First-principles data

Within rev-vdW-DF2 on r2SCAN+rVV10 geometries, one H2O molecule in organosilicate glass (SiCOH) with one methyl group to three Si (modelled as Si30C10O55H30) (at one cell's bottleneck, centred 1.86 Å from the nearest atom of the undisturbed glass, closest contact H to O 1.91 Å) (remark: not checked against measurements; the glass is a bond-switching model) is found to have an activation energy for permeation, from the gas phase to the top of the easiest path through the glass of -0.12 eV and a percolation barrier for diffusion through the glass, measured from the deepest site of 0.39 eV. Within rev-vdW-DF2 on r2SCAN+rVV10 geometries, one triplet O2 molecule in organosilicate glass (SiCOH) with two methyl groups to three Si (modelled as Si27C18O45H54) (remark: not checked against measurements; the glass is a bond-switching model; the search can miss sites where the gas takes an electron or reacts; in some cells what the saddle joins is unconfirmed, or the top is approximate, as no saddle converged, or the gas only turns or shifts at the saddle) is found to have a gas permeation barrier, taken as the maximum insertion energy along the easiest path through the glass with respect to the free gas (median of 5 supercells) of 0.17 eV and a migration barrier from the lowest-energy site to the highest saddle point on the most favorable path through the glass, median across 5 simulation cells of 0.40 eV. One Ar atom in a-SiOCN (11 at.% H, Si40O40N18C10H14 supercell) (diffusion bottleneck of a single cell, in an Si7N2O5 ring, centered 1.81 Å from the closest atom of the guest-free glass, closest contact d(Ar–O) = 2.50 Å) was studied in r2SCAN+rVV10 (remark: not checked against measurements; the glass is a bond-switching model), where its activation energy for permeation, from the gas phase to the top of the easiest path through the glass equals 2.63 eV, its percolation barrier for diffusion through the glass, measured from the deepest site equals 2.91 eV and its zero-point energy correction to the permeation barrier equals 0.03 eV. Within r2SCAN+rVV10, one CO molecule in organosilicate glass (SiCOH) with CH2 as a quarter of its bridges (modelled as Si32C16O48H32) (remark: not checked against measurements; the glass is a bond-switching model; in some cells the top is approximate, as no saddle converged) is found to have a gas permeation barrier, taken as the maximum insertion energy along the easiest path through the glass with respect to the free gas (median of 5 supercells) of 0.48 eV, a permeation barrier including zero-point energy, from the gas phase to the top of the easiest path through the glass (median over 5 cells) of 0.52 eV, a migration barrier from the lowest-energy site to the highest saddle point on the most favorable path through the glass, median across 5 simulation cells of 0.77 eV and a ZPVE-corrected diffusion energy barrier (top of the easiest percolation path through the glass, lowest-energy site taken as zero, median over 5 cells) of 0.79 eV. Within PBE0-D3(BJ) on r2SCAN+rVV10 geometries, one CH4 molecule in hydrogenated amorphous silicon carbide (SiC:H) with 42% H (modelled as Si40C44H60) (remark: not checked against measurements; the glass is a bond-switching model; in some cells a lower path may be missing) is found to have a gas permeation barrier, taken as the maximum insertion energy along the easiest path through the glass with respect to the free gas (median of 5 supercells) of 2.31 eV and a migration barrier from the lowest-energy site to the highest saddle point on the most favorable path through the glass, median across 5 simulation cells of 2.21 eV. Within rev-vdW-DF2 on r2SCAN+rVV10 geometries, one NH3 molecule in densified amorphous SiO2 network (one amorphous cell, at its Si8O8 ring bottleneck, nearest atom 1.74 Å from the center in the gas-free matrix, minimum penetrant–matrix distance H–O 1.82 Å) (remark: not checked against measurements; the glass is a bond-switching model; one of the path's saddles is unconfirmed, so the barrier may be too low; a lower path may be missing) is found to have an activation energy for permeation, from the gas phase to the top of the easiest path through the glass of 1.04 eV and a percolation barrier for diffusion through the glass, measured from the deepest site of 1.55 eV. One CH4 molecule in hydrogenated amorphous silicon carbonitride (a-SiCN:H, 21 at.% H, Si46N32C26H28 cell) (migration bottleneck of one amorphous cell, 7 Si, 2 C and 5 N in the ring, nearest atom of the unperturbed glass 0.42 Å from the centre, shortest contact H···Si = 1.86 Å) was studied in r2SCAN on r2SCAN+rVV10 geometries (remark: not checked against measurements; the glass is a bond-switching model; bonds of the glass change; for the intact gas, which may also react with the glass), where its activation energy for permeation, from the gas phase to the top of the easiest path through the glass equals 7.03 eV and its percolation barrier for diffusion through the glass, measured from the deepest site equals 6.83 eV. Within rev-vdW-DF2 on r2SCAN+rVV10 geometries, one He atom in Zr2Al2O7 glass (diffusion bottleneck of a single cell, in an Al3Zr1O4 ring, centered 1.66 Å from the closest atom of the guest-free glass, closest contact d(He–O) = 1.97 Å) (remark: not checked against measurements; a learned potential made the glass) is found to have an activation energy for permeation, from the gas phase to the top of the easiest path through the glass of 2.00 eV and a percolation barrier for diffusion through the glass, measured from the deepest site of 1.80 eV. One Kr atom in amorphous SiO2 with one OH group to six Si (modelled as Si36O75H6) (at one cell's bottleneck, centred 0.87 Å from the nearest atom of the undisturbed glass, closest contact Kr to H 2.74 Å) was studied in r2SCAN+rVV10 (remark: not checked against measurements; the glass is a bond-switching model), where its activation energy for permeation, from the gas phase to the top of the easiest path through the glass equals 0.97 eV, its percolation barrier for diffusion through the glass, measured from the deepest site equals 1.20 eV and its zero-point energy correction to the permeation barrier equals 0.01 eV. Within r2SCAN on r2SCAN+rVV10 geometries, one He atom in GeS2 glass (bottleneck geometry for a single cell: centre to nearest atom of the empty glass 2.25 Å, shortest guest–glass separation He···S 2.66 Å) (remark: not checked against measurements; a learned potential made the glass) is found to have an activation energy for permeation, from the gas phase to the top of the easiest path through the glass of 0.38 eV and a percolation barrier for diffusion through the glass, measured from the deepest site of 0.38 eV. One triplet O2 molecule in hydrogen-free silicon oxycarbide glass with 9 atomic percent carbon (simulated as Si42C10O64) (one simulation cell's bottleneck, Si12C1O11 ring, centered 2.94 Å from the closest atom of the pristine glass, closest contact O···O = 2.63 Å) was studied in r2SCAN+rVV10 (remark: not checked against measurements; the glass is a bond-switching model; the search can miss sites where the gas takes an electron or reacts; the barrier is only a lower bound for its path), where its activation energy for permeation, from the gas phase to the top of the easiest path through the glass equals 0.01 eV, its percolation barrier for diffusion through the glass, measured from the deepest site equals 0.30 eV and its zero-point energy correction to the permeation barrier equals 0.02 eV. Within r2SCAN+rVV10, one Ar atom in HfO2 glass (one amorphous cell, at its Hf4O4 ring bottleneck, nearest atom 2.03 Å from the center in the gas-free matrix, minimum penetrant–matrix distance Ar–O 2.41 Å) (remark: not checked against measurements; a learned potential made the glass; bonds of the glass change; a lower path may be missing) is found to have an activation energy for permeation, from the gas phase to the top of the easiest path through the glass of 4.18 eV, a percolation barrier for diffusion through the glass, measured from the deepest site of 2.76 eV and a zero-point energy correction to the permeation barrier of 0.04 eV. Within PBE0-D3(BJ) on r2SCAN+rVV10 geometries, one H2 molecule in MgSiO3 glass (diffusion bottleneck of a single cell, in an Mg4Si1O5 ring, centered 1.81 Å from the closest atom of the guest-free glass, closest contact d(H–O) = 1.87 Å) (remark: not checked against measurements; a learned potential made the glass; bonds of the glass change; counted from a lower form of the glass) is found to have an activation energy for permeation, from the gas phase to the top of the easiest path through the glass of 0.85 eV and a percolation barrier for diffusion through the glass, measured from the deepest site of 1.02 eV. One Xe atom in glassy phosphosilicate network of composition Si32P4O74 with 0.125 P atoms per Si was studied in rev-vdW-DF2 on r2SCAN+rVV10 geometries (remark: not checked against measurements; the glass is a bond-switching model; in some cells the gas only turns or shifts at the saddle, or counted from a lower form of the glass), where its gas permeation barrier, taken as the maximum insertion energy along the easiest path through the glass with respect to the free gas (median of 5 supercells) equals 2.35 eV and its migration barrier from the lowest-energy site to the highest saddle point on the most favorable path through the glass, median across 5 simulation cells equals 2.40 eV. One Ar atom in hydrogenated amorphous silicon, with 10% H (modelled as H12Si108) (at one cell's bottleneck, in a ring of 12 Si atoms, centred 2.18 Å from the nearest atom of the undisturbed glass, closest contact Ar to Si 2.61 Å) was studied in r2SCAN+rVV10 (remark: not checked against measurements; a learned potential made the glass), where its activation energy for permeation, from the gas phase to the top of the easiest path through the glass equals 5.26 eV, its percolation barrier for diffusion through the glass, measured from the deepest site equals 5.18 eV and its zero-point energy correction to the permeation barrier equals 0.03 eV. One Xe atom in sp²-bonded a-BN (one amorphous cell, at its B7N7 ring bottleneck, nearest atom 0.94 Å from the center in the gas-free matrix, minimum penetrant–matrix distance Xe–N 2.58 Å) was studied in PBE0-D3(BJ) on r2SCAN+rVV10 geometries (remark: not checked against measurements; the glass is a bond-switching model; bonds of the glass change), where its activation energy for permeation, from the gas phase to the top of the easiest path through the glass equals 7.04 eV and its percolation barrier for diffusion through the glass, measured from the deepest site equals 7.48 eV. One H2 molecule in Ga2O3 glass (one amorphous cell, at its Ga4O4 ring bottleneck, nearest atom 1.56 Å from the center in the gas-free matrix, minimum penetrant–matrix distance H–O 1.94 Å) was studied in PBE0-D3(BJ) on r2SCAN+rVV10 geometries (remark: not checked against measurements; a learned potential made the glass; for the intact gas, which may also react with the glass), where its activation energy for permeation, from the gas phase to the top of the easiest path through the glass equals 1.87 eV and its percolation barrier for diffusion through the glass, measured from the deepest site equals 1.86 eV. Within r2SCAN+rVV10, one CO2 molecule in hydrogenated amorphous carbon with 36 atomic percent hydrogen (simulated as C96H54) (at the bottleneck of a single glass model, 21-ring of C atoms, centered 1.52 Å from the nearest atom of the undeformed glass, closest gas–glass pair O–H at 1.83 Å) (remark: not checked against measurements; the glass is a bond-switching model; for the intact gas, which may also react with the glass) is found to have an activation energy for permeation, from the gas phase to the top of the easiest path through the glass of 1.97 eV, a percolation barrier for diffusion through the glass, measured from the deepest site of 1.90 eV and a zero-point energy correction to the permeation barrier of 0.04 eV. One He atom in InGaZnO4 glass (diffusion bottleneck of a single cell, in an Ga3Zn1O4 ring, centered 1.67 Å from the closest atom of the guest-free glass, closest contact d(He–O) = 2.05 Å) was studied in PBE0-D3(BJ) on r2SCAN+rVV10 geometries (remark: not checked against measurements; a learned potential made the glass), where its activation energy for permeation, from the gas phase to the top of the easiest path through the glass equals 1.39 eV and its percolation barrier for diffusion through the glass, measured from the deepest site equals 0.95 eV. Within PBE0-D3(BJ) on r2SCAN+rVV10 geometries, one N2 molecule in a-SiN:H with 20 at.% H (Si44N62H26 model) (bottleneck aperture in one simulation box, ringed by 8 Si and 8 N atoms, centered 1.37 Å from the closest atom of the empty glass, 2.02 Å N-to-H closest contact) (remark: not checked against measurements; the glass is a bond-switching model; for the intact gas, which may also react with the glass) is found to have an activation energy for permeation, from the gas phase to the top of the easiest path through the glass of 2.00 eV and a percolation barrier for diffusion through the glass, measured from the deepest site of 1.93 eV. Within r2SCAN on r2SCAN+rVV10 geometries, one Ar atom in a-SiOₓ (x = 1.75, Si40O70 model) (one amorphous cell, at its Si8O7 ring bottleneck, nearest atom 2.54 Å from the center in the gas-free matrix, minimum penetrant–matrix distance Ar–O 2.77 Å) (remark: not checked against measurements; the glass is a bond-switching model) is found to have an activation energy for permeation, from the gas phase to the top of the easiest path through the glass of 0.66 eV and a percolation barrier for diffusion through the glass, measured from the deepest site of 0.76 eV. Within r2SCAN on r2SCAN+rVV10 geometries, one He atom in Si4O5N2 glass (diffusion bottleneck of a single cell, in an Si7N3O4 ring, centered 2.21 Å from the closest atom of the guest-free glass, closest contact d(He–O) = 2.33 Å) (remark: not checked against measurements; a learned potential made the glass) is found to have an activation energy for permeation, from the gas phase to the top of the easiest path through the glass of 0.25 eV and a percolation barrier for diffusion through the glass, measured from the deepest site of 0.24 eV. Within r2SCAN+rVV10, one N2 molecule in Si2N2O glass (limiting constriction of one cell, 5 Si/4 N/1 O ring, centered 1.87 Å from the closest atom of the pristine network, guest–host d_min = 2.18 Å for N···O) (remark: not checked against measurements; a learned potential made the glass; for the intact gas, which may also react with the glass) is found to have an activation energy for permeation, from the gas phase to the top of the easiest path through the glass of 4.79 eV, a percolation barrier for diffusion through the glass, measured from the deepest site of 4.61 eV and a zero-point energy correction to the permeation barrier of 0.08 eV. One Ne atom in amorphous Al2O3 was studied in r2SCAN+rVV10 (remark: not checked against measurements; a learned potential made the glass), where its gas permeation barrier, taken as the maximum insertion energy along the easiest path through the glass with respect to the free gas (median of 5 supercells) equals 2.83 eV, its permeation barrier including zero-point energy, from the gas phase to the top of the easiest path through the glass (median over 5 cells) equals 2.88 eV, its migration barrier from the lowest-energy site to the highest saddle point on the most favorable path through the glass, median across 5 simulation cells equals 2.62 eV and its ZPVE-corrected diffusion energy barrier (top of the easiest percolation path through the glass, lowest-energy site taken as zero, median over 5 cells) equals 2.64 eV. Within PBE0-D3(BJ) on r2SCAN+rVV10 geometries, one Kr atom in a-SiBCN (8 at.% H, Si28B24N54C8H10 supercell) (at the limiting constriction of one cell, ringed by 5 Si, 4 B, 1 C and 8 N atoms, centre 1.68 Å from the nearest atom of the unperturbed matrix, nearest contact Kr–H at 1.94 Å) (remark: not checked against measurements; the glass is a bond-switching model) is found to have an activation energy for permeation, from the gas phase to the top of the easiest path through the glass of 1.01 eV and a percolation barrier for diffusion through the glass, measured from the deepest site of 1.33 eV. One HCl molecule in borophosphosilicate glass with a 3:2:14 molar ratio of boron to phosphorus to silicon (model composition Si28B6P4O75) (one cell's bottleneck, ring composition 8 Si, 2 B, 1 P, 11 O, center 1.31 Å from the nearest unperturbed host atom, shortest guest–host distance 2.19 Å (H–O)) was studied in rev-vdW-DF2 on r2SCAN+rVV10 geometries (remark: not checked against measurements; the glass is a bond-switching model; for the intact gas, which may also react with the glass), where its activation energy for permeation, from the gas phase to the top of the easiest path through the glass equals 1.36 eV and its percolation barrier for diffusion through the glass, measured from the deepest site equals 1.72 eV. One HF molecule in hydrogenated amorphous silicon carbonitride (a-SiCN:H, 39 at.% H, Si36N22C28H54 cell) (bottleneck geometry for a single cell: centre to nearest atom of the empty glass 2.02 Å, shortest guest–glass separation H···H 1.86 Å) was studied in PBE0-D3(BJ) on r2SCAN+rVV10 geometries (remark: not checked against measurements; the glass is a bond-switching model; for the intact gas, which may also react with the glass; a lower path may be missing), where its activation energy for permeation, from the gas phase to the top of the easiest path through the glass equals -0.13 eV and its percolation barrier for diffusion through the glass, measured from the deepest site equals 0.50 eV.